| formula | symmetry | system | functional | DOS near E_F (about ±0.4 eV) [states/eV per atom] |
|---|---|---|---|---|
| BaGaSbF | P4/nmm | neutral vacancy on the F sublattice, simulation box of 32 atoms | DFT-PBEsol | 0.251 |